First-principles data

* LAU-type SiO2 at 243 K and 1 bar, Kr alone: VASP (PBE-D3) activation barrier for intracrystalline diffusion 6.71 RT, log10(K$_H$ [mmol g⁻¹ bar⁻¹]) 1.96
* zeolitic GaPO$_4$ (IZA code LAU) under 1 bar at 270 K, pure Kr: our DFT code (rVV10) activation barrier for intracrystalline diffusion 5.67 RT, log10(K$_H$ [mmol g⁻¹ bar⁻¹]) 1.74